Calculated properties

Within HSE06, Tl3BiPo in P2_1/m, no. 11 is found to have a calculated E_g of 0.00 eV.

Rb2AcReN4 in Pmn2_1, no. 31 was studied in HSE06, where its calculated E_g equals 3.01 eV.

Within HSE06, (N2H6)(C2O2N8) in P-1, no. 2 is found to have a calculated E_g of 4.40 eV.

Within HSE06, Ba2Hf7O16 in R-3 is found to have a calculated E_g of 5.71 eV.

Ta5VSb2 in P-4m2, no. 115 was studied in r2SCAN, where its calculated E_g equals 0.00 eV.

Within HSE06, SrSe3 in P21 is found to have a calculated E_g of 1.61 eV.

Within HSE06, K2SrNpS4 in P2/m, no. 10 is found to have a calculated E_g of 2.29 eV.

C4H5N3I2 in P-1, no. 2 was studied in r²SCAN+rVV10, where its calculated E_g equals 3.76 eV.

Within HSE06, Mg3H5F in P2/m is found to have a calculated E_g of 5.15 eV.

Pb2EuAtF5 in P4/nmm, no. 129 was studied in HSE06, where its calculated E_g equals 1.51 eV.

Ca2ZrSe4 in Pbam, no. 55 was studied in HSE06, where its calculated E_g equals 1.56 eV.

Within HSE06, BaPbTc2O8 in C2/m, no. 12 is found to have a calculated E_g of 0.97 eV.

NbIrSi in Pnma, no. 62 was studied in HSE06, where its calculated E_g equals 0.00 eV.

KZnGaCl4 in P2_1/m, no. 11 was studied in HSE06, where its calculated E_g equals 4.77 eV.

C6H14ClGdN10O7 in P-1, no. 2 was studied in r²SCAN+rVV10, where its calculated E_g equals 4.15 eV.

Within HSE06, C12H10Cl3NO3S in P2_1/m, no. 11 is found to have a calculated E_g of 4.81 eV.

Within HSE06, Rb2GdErS4 in P-3m1, no. 164 (remark: 4f levels left out) is found to have a calculated E_g of 3.25 eV.

Within HSE06, K4CuZn3F12 in Im-3m is found to have a calculated E_g of 4.09 eV.

Within HSE06, MoO2F2 in Cmcm is found to have a calculated E_g of 4.36 eV.

beta-lithium hexafluorogallate was studied in HSE06, where its calculated E_g equals 9.14 eV.

SrAu5Sb2 in Immm, no. 71 was studied in r2SCAN, where its calculated E_g equals 0.00 eV.

Within r²SCAN+U, Li4Ni2(HPO4)3(PO4) in P1, no. 1 is found to have a calculated E_g of 0.31 eV.

CeRuH6 in R-3m, no. 166 was studied in HSE06, where its calculated E_g equals 1.62 eV.

Within r2SCAN, Rb3IO4 in Imm2, no. 44 is found to have a calculated E_g of 2.71 eV.